crystal	case	functional	WBI of the Ti–O bond to the leaving group	central Ti atomic charge (IAO) [e]	leaving O atom charge (IAO) [e]	Wiberg bond index of the forming Ti–F bond
the first transition state in the aqueous cleavage of the Ti-O bond of Ti(OH)3-OTi(OH)3 (a cluster model of TiO2) by HF	2 further explicit waters, etchant at 1 mol/L, a path on which the metal first binds the new group; at this point: Ti-F forms	ωB97M-V/SMD//B3LYP-D4	0.95	1.52	-0.72	0.07